Q: What does r2SCAN meta-GGA give for hexagonal TaW3N6 in P63/mcm (face: (0 0 1), rich: N)?
A: The surface formation energy of the most stable termination of the (001) facet at the upper limit of the nitrogen chemical potential is 2.45 J m-2 and the (001) work function (most stable termination, N-rich limit) is 3.71 eV.

Q: What does r2SCAN meta-GGA give for tetragonal W2MoN3 in P4/mmm (face: (0 0 1), rich: N)?
A: The surface formation energy of the most stable termination of the (001) facet at the upper limit of the nitrogen chemical potential is 2.07 J m-2 and the (001) work function (most stable termination, N-rich limit) is 3.46 eV.